Calculated properties

* alpha-quartz O2Si, H at an interstitial site (H(i)), total magnetic moment 0 μB for q = +1 and 1 μB for q = 0: HSE06 (remark: one charge is never the lowest (negative U); from an extrapolated curve; such values missed their lab check) Franck–Condon relaxation energy in charge state 0 after a vertical transition from charge state +1 4.15 eV
* amorphous InGaZnO4 (cooled at 3 K/ps), In atom (with a share of the trapped electrons; neighbours O at 2.17, 2.20 and 2.31 Å; nearest metal In at 3.01 Å; 1.66 Å from the defect) at an O vacancy (charge 0; the missing O was bonded to 3 In; nearest metals In at 1.7 Å, In at 2.1 Å, In at 2.4 Å, Ga at 2.9 Å and Ga at 3.5 Å): LAK ΔSCF on r2SCAN geometries (remark: not checked against measurements; a learned potential made the glass) In 3d core-level binding energy shift relative to the In average in the defect-free film -0.13 eV
* bare (0001)-oriented Ru, band of the C-H stretch of CH2 bonded to C and three Ru (the lower in wavenumber of 2 such; one mode per cell) at the reacting site before the step Et* + H* → C2H6 (earlier: C2H6 dissociates at a bond to H), simulation cell of 1.0 nm²: rev-vdW-DF2 mean bond distance of the stretching bonds 1.171 Å
* cubic Mo (Im-3m, No. 229), one argon atom captured by a single vacancy, exposed to Ar at a partial pressure of 1 bar, vacancy population equilibrated, in the absence of compound formation: RPBE on rescaled r2SCAN geometries (remark: not checked against measurements) log₁₀ solubility of Ar (Ar/host atomic ratio) at 100 °C -120.1, log₁₀ solubility of Ar (Ar/host atomic ratio) at 400 °C -69.3, log₁₀ solubility of Ar (Ar/host atomic ratio) at 800 °C -45.7
* OH-terminated amorphous HfO2 (6.7 OH nm⁻²), reaction [C4H9O3P]H* + Hf(OtBu)4 → [C4H9O3P]Hf(OtBu)3* + tBuOH (Hf(OtBu)4 = tetrakis(tert-butoxo)hafnium) at a full inhibitor layer of butylphosphonic acid (bound by BuPO3H2 + OH* → PC4H10O3* + H2O; 3.3 per nm²), less one molecule per cell,, supercell area of 1.19 nm²: rev-vdW-DF2//r2SCAN+rVV10 (remark: not checked against measurements; crowded by its periodic images; one patch of a glass that a learned potential made) activation energy from the adsorbed state 0.89 eV
* Ag at the Σ5 (210)[001] symmetric tilt grain boundary in fcc Ir, substitutional at Ir site, 6.05 solute atoms/nm²: r2SCAN + Landauer transport (remark: this method missed its lab check on pure metals' clean boundaries; may not be converged) solute contribution to the specific grain boundary resistance 0.387 fΩ m², area-specific resistance 0.843 fΩ m², R̄ 63.4 %, Landauer conductance per unit area 0.7516 ×10¹⁵ S/m²
* adsorbed SiH3OC(CH3)(CHC(CH3)(O)) on Co(0001): detailed balance with unit sticking on r2SCAN+rVV10//rev-vdW-DF2 (remark: the same calculation in rev-vdW-DF2 missed its lab check on binding energies; a lower, chelated state may have been missed; some starts fell apart, so it may be short-lived) log10 k_des (s⁻¹) at 200 °C 4.9, log10 k_des (s⁻¹) at 300 °C 7.0, log10 k_des (s⁻¹) at 400 °C 8.4
* the gas-phase dissociation Ru(PF3)4 → Ru(PF3)3 + PF3: r2SCAN-D4//ωB97X-D3(BJ) (remark: not checked against measurements; a ground state's spin is unsure) bond dissociation energy D_0 1.93 eV
* diamond cubic Si, Mn substitutional (MnSi), total magnetic moment 3 μB for q = 0 and 4 μB for q = -1: HSE06 + one-dimensional multiphonon theory (remark: may be a broken-symmetry spin state; from an extrapolated curve; other routes probably dominate; such values missed their lab check badly, and real capture can be far faster) direct multiphonon electron capture cross-section at room temperature, charge state 0 4.8e-21 cm², direct multiphonon electron capture cross-section at 150 K, charge state 0 4.1e-23 cm², direct multiphonon electron capture cross-section at 450 K, charge state 0 8.6e-20 cm², Cn (300 K, direct multiphonon capture, defect charge q = 0 before capture) 1e-13 cm³/s, local Arrhenius activation energy of the electron-capture cross-section σn at about 300 K, trap charge 0 before capture 0.19 eV, σp (direct multiphonon, 300 K, q = -1) 2.6e-21 cm²
* adsorbed cyclo[CH2CH2CH2CHCH] on the Si-terminated tetragonal MoSi2(112) surface: RPBE//rev-vdW-DF2 (remark: the same calculation in rev-vdW-DF2 missed its lab check) binding energy to the surface (negative if bound) -0.41 eV, ΔEf [CH4(g)/H2(g) reference] 4.96 eV
* (0001)-oriented β-Si3N4 with 6.0 NH2 and 6.0 NH surface species per nm², band of the wag of NH2 bonded to Hf and Si (one mode per cell) at the reacting site after the step N-H* + Hf(NEtMe)4 → N-Hf(NEtMe)3* + HNEtMe, simulation cell of 1.5 nm²: r2SCAN+rVV10 (remark: the product may have lower forms) weight of the assigned motion in the band 76 %
* substitutional Ir on the Cu site in amorphous Cu50Zr50, mean of the per-site values: PBEsol on r2SCAN geometries (remark: not checked against measurements; a learned potential made the glass) E_sub (vs. bulk Ir and bulk Cu) -1.36 eV